Calculated properties

Within RPBE against the same mixture, CaAu2Ge2 [I4/mmm] (compare: mixture) is found to have an energy above the competing-phase mixture (RPBE) of 28 meV per atom.
Tc2AlSi2 [I4/mmm] (compare: mixture) was studied in RPBE against the same mixture, where its energy above the competing-phase mixture (RPBE) equals 1 meV per atom.
Within RPBE against the same mixture, Th5SbTe4 [I4/m] (compare: mixture) is found to have an energy above the competing-phase mixture (RPBE) of 49 meV per atom.
half-Heusler YNiBi (compare: mixture) was studied in RPBE against the same mixture, where its energy above the competing-phase mixture (RPBE) equals -65 meV per atom.
Within RPBE against the same mixture, silver tellurite [P2_1/c] (compare: mixture) is found to have an energy above the competing-phase mixture (RPBE) of -40 meV per atom.
Within RPBE against the same mixture, Bi2PtTeSe4 [P3m1] (compare: mixture) is found to have an energy above the competing-phase mixture (RPBE) of 35 meV per atom.
ScCoSi2 [Cmcm] (compare: mixture) was studied in RPBE against the same mixture, where its energy above the competing-phase mixture (RPBE) equals 55 meV per atom.
SrCu2O2 [I4_1/amd] (compare: mixture) was studied in RPBE against the same mixture, where its energy above the competing-phase mixture (RPBE) equals -12 meV per atom.
TaNBr [Pmmn] (compare: mixture) was studied in RPBE against the same mixture, where its energy above the competing-phase mixture (RPBE) equals 56 meV per atom.
La3YI2O12Cl2 [P2_12_12] (compare: mixture) was studied in RPBE against the same mixture, where its energy above the competing-phase mixture (RPBE) equals 50 meV per atom.
K2CaRhSi [P4/nmm] (compare: mixture) was studied in RPBE against the same mixture, where its energy above the competing-phase mixture (RPBE) equals 58 meV per atom.
K3NaB3N3 [P3] (compare: mixture) was studied in RPBE against the same mixture, where its energy above the competing-phase mixture (RPBE) equals 40 meV per atom.
UB6 [Pm-3m] (compare: mixture) was studied in RPBE against the same mixture, where its energy above the competing-phase mixture (RPBE) equals 101 meV per atom.
Within RPBE against the same mixture, AlGeO(BO3) [Pnma] (compare: mixture) is found to have an energy above the competing-phase mixture (RPBE) of -12 meV per atom.
Within RPBE against the same mixture, MgAuIn [F-43m] (compare: mixture) is found to have an energy above the competing-phase mixture (RPBE) of 5 meV per atom.
Co2CrO6 [C2/m] (compare: mixture) was studied in RPBE against the same mixture, where its energy above the competing-phase mixture (RPBE) equals -19 meV per atom.
Within RPBE against the same mixture, BaSn3 [P6_3/mmc] (compare: mixture) is found to have an energy above the competing-phase mixture (RPBE) of -9 meV per atom.
Mo5NiGe2 [I4/mcm] (compare: mixture) was studied in RPBE against the same mixture, where its energy above the competing-phase mixture (RPBE) equals 78 meV per atom.